{"formula": "reaction MoCp(CO)2* → MoCp(CO)* + CO* on Mo(110)", "xc": "r2SCAN+rVV10//rev-vdW-DF2", "remark": "this method puts whole depositions too far uphill; close to its periodic image, so may depend on the cell's size", "reaction energy relative to isolated adsorbed species, without coadsorbate interactions [eV]": 0.76}
{"formula": "the reaction H2* → 2 H* on Ru(0001)", "xc": "optB88-vdW//rev-vdW-DF2", "remark": "not checked against measurements", "reaction energy relative to isolated adsorbed species, without coadsorbate interactions [eV]": -0.67}
{"formula": "α-cristobalite SiO2(101) with 4.9 single silanols per nm²", "case": "reaction O-[C3H9Si]* + Ru(EtCp)2 → O-Ru(EtCp)* + [C3H9Si]EtCp (Ru(EtCp)2 = bis(ethylcyclopentadienyl)ruthenium) at a full inhibitor layer of (dimethylamino)trimethylsilane (bound by SiMe3(NMe2) + H* → SiC3H9* + C2H7N; 2.5 per nm²), less one molecule per cell,, 1.63 nm² cell", "xc": "optB88-vdW//r2SCAN+rVV10", "remark": "not checked against measurements", "adsorbed-product state energy with respect to the isolated reactants [eV]": 2.10}
{"formula": "the reaction WHOCl3* + H* → WOCl3* + H2* on W(110)", "xc": "r2SCAN+rVV10//rev-vdW-DF2", "remark": "this method puts whole depositions too far uphill", "reaction energy relative to isolated adsorbed species, without coadsorbate interactions [eV]": 0.46}
{"formula": "formation of cyclo[CCH2CH2CHCCH2CH2CH]* and H* from cyclo[CCH2CH2CHCHCH2CH2CH]* on the Ir(111) facet", "xc": "r2SCAN+rVV10//rev-vdW-DF2", "remark": "not checked against measurements", "reaction energy relative to isolated adsorbed species, without coadsorbate interactions [eV]": -0.57}
{"formula": "hydroxylated monoclinic ZrO2(-111), with 4.5 bridging OH per nm²", "case": "reaction [C6H5N]H* + Hf(NMe2)4 → [C6H5N]Hf(NMe2)3* + HNMe2 (Hf(NMe2)4 = tetrakis(dimethylamido)hafnium) at a full inhibitor layer of aniline (bound by aniline + OH* → C6H6N* + H2O; 2.3 per nm²), less one molecule per cell,, 1.33 nm² cell", "xc": "rev-vdW-DF2//r2SCAN+rVV10", "remark": "not checked against measurements", "adsorbed-product state energy with respect to the isolated reactants [eV]": -1.67, "E(separated products) − E(separated reactants) [eV]": -2.24}